Simulation summary

At the HISS level, an S vacancy in the near-interface region of amorphous SiO$_{2}$ on a single MoS$_{2}$ layer (1.5 Å into the monolayer MoS2 from interface 1, at a site bonded to 3 Mo, Fermi level at the VBM of monolayer MoS2, against orthorhombic S8) (remark: one site in one model; a nearby site is lower; a lower state of another sort isn't counted; includes a wider rearrangement of the stack; not converged with the cell's size; not checked against measurements) shows a formation energy (q = -2) of 6.43 eV.

According to rev-vdW-DF2, SiH$_{2}$Cl on Si-terminated tetragonal MoSi$_{2}$(112) with 5.6 preadsorbed I atoms per nm² (lateral cell area: 1.24 nm²) (remark: this method missed its lab check on clean surfaces; the surface itself rearranges; the layer rearranges into a higher form than its reference, and a lower one may exist; an adsorbed state may be short-lived; the search may have missed a lower arrangement of the layer) has a ΔE$_{form}$ with SiH$_{4}$, HCl and H$_{2}$ gases as the energy reference of -0.71 eV and a coverage-induced change in adsorption energy from the clean surface (positive if weaker) of 0.95 eV.